compound, symmetry, functional, result
Ag2Mg3Pd, "P4/mmm, No. 123", r2SCAN, plasma frequency along the a axis 8.2 eV; plasma energy along the c axis 7.3 eV
AuRhZn2, "P4/mmm, No. 123", PBEsol with spin–orbit coupling, intraband plasma frequency Ω_p 4.5 eV; ⟨v_F²⟩^(1/2) 0.77 ×10⁶ m/s; logarithmic average phonon frequency ω_log 13 meV; ħω̄_2 15 meV; product λ⟨ω²⟩ of electron-phonon coupling strength and mean-square phonon energy 35 meV²; phonon energy at 50% of the integrated e-ph coupling strength λ 13 meV
HfN2Ti, "I4_1/amd, No. 141", r2SCAN, plasma frequency along the a axis 7.8 eV; plasma energy along the c axis 6.2 eV
B2C2Sm, "P4/mbm, No. 127", r2SCAN, intraband plasma frequency Ω_p 5.2 eV; ⟨v_F²⟩^(1/2) 0.78 ×10⁶ m/s; logarithmic average phonon frequency ω_log 36 meV; ħω̄_2 55 meV; product λ⟨ω²⟩ of electron-phonon coupling strength and mean-square phonon energy 1400 meV²; phonon energy at 50% of the integrated e-ph coupling strength λ 35 meV
Hf, P63/mmc, PBEsol with spin–orbit coupling, plasma frequency along the a axis 4.5 eV; plasma energy along the c axis 4.3 eV
Ga3PdSr, "Cmcm, No. 63", r2SCAN, intraband plasma frequency Ω_p 4.1 eV; ⟨v_F²⟩^(1/2) 0.69 ×10⁶ m/s; N(E_F) for both spins 0.27 per eV per atom; electron-phonon coupling parameter λ_ep 0.32; transport electron-phonon coupling constant 0.32; phonon energy at 50% of the integrated transport EPC strength λ_tr 14 meV
B4Ca2Rh5, "Fmmm, No. 69", r2SCAN, intraband plasma frequency Ω_p 3.5 eV; ⟨v_F²⟩^(1/2) 0.40 ×10⁶ m/s; logarithmic average phonon frequency ω_log 27 meV; ħω̄_2 38 meV; product λ⟨ω²⟩ of electron-phonon coupling strength and mean-square phonon energy 1000 meV²; phonon energy at 50% of the integrated e-ph coupling strength λ 26 meV
half-Heusler AuMgSn, -, r2SCAN, intraband plasma frequency Ω_p 6.8 eV; ⟨v_F²⟩^(1/2) 1.09 ×10⁶ m/s; logarithmic average phonon frequency ω_log 12 meV; ħω̄_2 16 meV; product λ⟨ω²⟩ of electron-phonon coupling strength and mean-square phonon energy 83 meV²; phonon energy at 50% of the integrated e-ph coupling strength λ 15 meV
Al4ScZr, "F-43m, No. 216", r2SCAN, intraband plasma frequency Ω_p 2.8 eV; ⟨v_F²⟩^(1/2) 0.41 ×10⁶ m/s; N(E_F) for both spins 0.32 per eV per atom; electron-phonon coupling parameter λ_ep 0.11; transport electron-phonon coupling constant 0.12; phonon energy at 50% of the integrated transport EPC strength λ_tr 25 meV
SrNiGe, Pnma, r2SCAN, intraband plasma frequency Ω_p 2.5 eV; ⟨v_F²⟩^(1/2) 0.31 ×10⁶ m/s; N(E_F) for both spins 0.54 per eV per atom; electron-phonon coupling parameter λ_ep 0.33; transport electron-phonon coupling constant 0.32; phonon energy at 50% of the integrated transport EPC strength λ_tr 12 meV
CuGe2Hf, "P4/nmm, No. 129", r2SCAN, intraband plasma frequency Ω_p 4.9 eV; ⟨v_F²⟩^(1/2) 0.63 ×10⁶ m/s; N(E_F) for both spins 0.37 per eV per atom; electron-phonon coupling parameter λ_ep 0.44; transport electron-phonon coupling constant 0.45; phonon energy at 50% of the integrated transport EPC strength λ_tr 17 meV
AsMgPt5, "P4/mmm, No. 123", PBEsol with spin–orbit coupling, intraband plasma frequency Ω_p 3.7 eV; ⟨v_F²⟩^(1/2) 0.42 ×10⁶ m/s; logarithmic average phonon frequency ω_log 12 meV; ħω̄_2 14 meV; product λ⟨ω²⟩ of electron-phonon coupling strength and mean-square phonon energy 50 meV²; phonon energy at 50% of the integrated e-ph coupling strength λ 12 meV
L12 Pt3Ti, "Pm-3m, No. 221", PBEsol with spin–orbit coupling, intraband plasma frequency Ω_p 2.2 eV; ⟨v_F²⟩^(1/2) 0.34 ×10⁶ m/s; logarithmic average phonon frequency ω_log 16 meV; ħω̄_2 18 meV; product λ⟨ω²⟩ of electron-phonon coupling strength and mean-square phonon energy 29 meV²; phonon energy at 50% of the integrated e-ph coupling strength λ 18 meV
hexagonal NV2, -, r2SCAN, plasma frequency along the a axis 3.2 eV; plasma energy along the c axis 4.0 eV
TaPt2, Cmcm, r2SCAN, intraband plasma frequency Ω_p 4.4 eV; ⟨v_F²⟩^(1/2) 0.58 ×10⁶ m/s; N(E_F) for both spins 0.35 per eV per atom; electron-phonon coupling parameter λ_ep 0.41; transport electron-phonon coupling constant 0.38; phonon energy at 50% of the integrated transport EPC strength λ_tr 11 meV
Nb7P4, "C2/m, No. 12", PBEsol, intraband plasma frequency Ω_p 2.6 eV; ⟨v_F²⟩^(1/2) 0.27 ×10⁶ m/s; N(E_F) for both spins 0.53 per eV per atom; electron-phonon coupling parameter λ_ep 0.54; transport electron-phonon coupling constant 0.54; phonon energy at 50% of the integrated transport EPC strength λ_tr 21 meV
Al2Ba3Ge2, "Immm, No. 71", r2SCAN, "plasma frequency along the a axis 2.9 eV; ħω_p,b 2.0 eV; plasma energy along the c axis 0.61 eV"
Mo5Si3, "P6_3/mcm, No. 193", r2SCAN, plasma frequency along the a axis 2.9 eV; plasma energy along the c axis 4.0 eV
Co4Ge6Mn, "I-42m, No. 121", PBEsol, ω_p for majority-spin electrons 2.1 eV; majority-spin DOS at E_F 0.13 per eV per atom; majority-spin electron–phonon coupling constant λ 0.28; majority-spin transport electron-phonon coupling constant 0.30; plasma frequency of the minority-spin carriers 1.9 eV; Fermi-level DOS of minority-spin electrons 0.28 per eV per atom
B2MnW2, "P4/mbm, No. 127", PBEsol, Drude plasma frequency for carriers of each spin separately 2.9 eV; DOS at E_F per spin channel 0.22 per eV per atom; electron-phonon coupling strength for carriers of either spin 0.39; transport electron-phonon coupling constant for each spin channel 0.40
MgPtZn2, "I4/mmm, No. 139", PBEsol with spin–orbit coupling, plasma frequency along the a axis 6.9 eV; plasma energy along the c axis 5.2 eV
In2LaNi2, "C2/m, No. 12", r2SCAN, intraband plasma frequency Ω_p 4.0 eV; ⟨v_F²⟩^(1/2) 0.48 ×10⁶ m/s; logarithmic average phonon frequency ω_log 11 meV; ħω̄_2 14 meV; product λ⟨ω²⟩ of electron-phonon coupling strength and mean-square phonon energy 67 meV²; phonon energy at 50% of the integrated e-ph coupling strength λ 11 meV
Pd3RhZr8, "P4/mmm, No. 123", r2SCAN, intraband plasma frequency Ω_p 4.0 eV; ⟨v_F²⟩^(1/2) 0.42 ×10⁶ m/s; N(E_F) for both spins 0.68 per eV per atom; electron-phonon coupling parameter λ_ep 0.50; transport electron-phonon coupling constant 0.48; phonon energy at 50% of the integrated transport EPC strength λ_tr 10 meV
Ba3Ge5, Cmcm, r2SCAN, "plasma frequency along the a axis 2.1 eV; ħω_p,b 2.2 eV; plasma energy along the c axis 2.4 eV"
α-WB, I41/amd, PBEsol with spin–orbit coupling, intraband plasma frequency Ω_p 5.6 eV; ⟨v_F²⟩^(1/2) 0.64 ×10⁶ m/s; N(E_F) for both spins 0.30 per eV per atom; electron-phonon coupling parameter λ_ep 0.46; transport electron-phonon coupling constant 0.51; phonon energy at 50% of the integrated transport EPC strength λ_tr 19 meV
HfZrC2, R-3m, PBEsol with spin–orbit coupling, plasma frequency along the a axis 3.2 eV; plasma energy along the c axis 3.2 eV
CuSb2Tb, "P4/nmm, No. 129", r2SCAN, intraband plasma frequency Ω_p 5.1 eV; ⟨v_F²⟩^(1/2) 0.87 ×10⁶ m/s; N(E_F) for both spins 0.31 per eV per atom; electron-phonon coupling parameter λ_ep 0.42; transport electron-phonon coupling constant 0.48; phonon energy at 50% of the integrated transport EPC strength λ_tr 12 meV
AuGe2PtSc2, "P3m1, No. 156", r2SCAN, intraband plasma frequency Ω_p 3.8 eV; ⟨v_F²⟩^(1/2) 0.59 ×10⁶ m/s; logarithmic average phonon frequency ω_log 13 meV; ħω̄_2 18 meV; product λ⟨ω²⟩ of electron-phonon coupling strength and mean-square phonon energy 92 meV²; phonon energy at 50% of the integrated e-ph coupling strength λ 14 meV
Ge6V6Y, "P6/mmm, No. 191", r2SCAN, plasma frequency along the a axis 2.8 eV; plasma energy along the c axis 1.4 eV
L21 HfNi2Sn, -, PBEsol with spin–orbit coupling, intraband plasma frequency Ω_p 4.1 eV; ⟨v_F²⟩^(1/2) 0.45 ×10⁶ m/s; N(E_F) for both spins 0.48 per eV per atom; electron-phonon coupling parameter λ_ep 0.54; transport electron-phonon coupling constant 0.58; phonon energy at 50% of the integrated transport EPC strength λ_tr 9.0 meV
CuPSiZr, "P4/nmm, No. 129", r2SCAN, intraband plasma frequency Ω_p 3.3 eV; ⟨v_F²⟩^(1/2) 0.67 ×10⁶ m/s; N(E_F) for both spins 0.14 per eV per atom; electron-phonon coupling parameter λ_ep 0.16; transport electron-phonon coupling constant 0.16; phonon energy at 50% of the integrated transport EPC strength λ_tr 35 meV
half-Heusler HfRuSb, -, PBEsol with spin–orbit coupling, intraband plasma frequency Ω_p 4.0 eV; ⟨v_F²⟩^(1/2) 0.33 ×10⁶ m/s; logarithmic average phonon frequency ω_log 14 meV; ħω̄_2 16 meV; product λ⟨ω²⟩ of electron-phonon coupling strength and mean-square phonon energy 170 meV²; phonon energy at 50% of the integrated e-ph coupling strength λ 16 meV